Simulation summary

## triclinic GaNbSbO5 [P-1]
r2SCAN+rVV10 results
atomic volume: 12.4 A^3/atom

## orthorhombic Cu2TiO4 [Imma]
r²SCAN results
atomic volume: 10.5 A^3/atom